DFT results

polar orthorhombic hafnium dioxide in Pca2$_{1}$, titanium-for-hafnium substitution adjacent to a fluorine-for-oxygen substitution
functional: r²SCAN
binding energy (positive if they attract) (F_O(+1) + Ti_Hf(+1) → F_O–Ti_Hf(+2)): 0.13 eV
binding energy (positive if they attract) (F_O(+1) + Ti_Hf(0) → F_O–Ti_Hf(+1)): 0.17 eV
binding energy (positive if they attract) (F_O(+1) + Ti_Hf(-1) → F_O–Ti_Hf(0)): 0.52 eV
binding energy (positive if they attract) (F_O(+1) + Ti_Hf(-2) → F_O–Ti_Hf(-1)): 0.81 eV